Simulation summary

Formula & Symmetry & System & Theory & Remark & Result \\
\hline
BiPN2Cl4 & Cm, no. 8 & - & DFT-LDA & doubtful & orientationally averaged effective hole mass (harmonic average) 3.194 m_e \\
SiGe3O8 & Immm, no. 71 & biaxially strained by +1.5% in the (001) plane & rigid-ion Morse (force field) & - & strain energy per atom 8.215 meV/atom; direction-averaged in-plane stress σ_ip (positive for tension) 9.309 GPa \\